Computed values

interface between NaCl-type TaC(001) and fcc Ir(111), from bottom to top, interface supercell of 10:15 surface cells, strain no more than 1.9%, close-packed rows 4° off those of the crystal before | DFT (r2SCAN) (remark: an idealized interface) | areal net Bader charge density of the lower TaC slab 3.0 e/nm² | net Bader charge of the upper Ir normalised to interface area -3.0 e/nm²